Task: estimate the r2SCAN+rVV10 result for isolated Pt atom on defective free-standing ML 1T-HfSe2 (one V_Se, upper Se sublayer) (where it lands from below).
Answer: Bader charge of Pt -0.98 e, Hirshfeld moment of Pt 0.00 μB, net spin moment 0 μB, shortest Pt-Se distance 2.56 Å and shortest Pt-Hf distance 2.58 Å